BaTaP2 (R-3m) | PET-OMat-S (machine-learned potential) | atomic volume: 22.6 Å³/atom
MoAgZn2 (No. 123) | r2SCAN | atomic volume: 15.0 Å³/atom